Calculated properties

compound; case; method; remark; Si incorporation energy with uptake of α-cristobalite SiO2 and release of monoclinic ZrO2 [eV per Si]
a free-standing (111) film of 6 cation layers cut from polar orthorhombic (Pca21) ZrO2; polar axis c, with 1 × (OH⁻ added on the positive face and H⁺ added on the negative face), doped with 1 Si for Zr per 46 Å² cell, dopants in the outermost cation layer at the polarization's negative face; LDA on r²SCAN+rVV10 geometries; "not checked against measurements; includes a lasting rearrangement of the host"; 0.472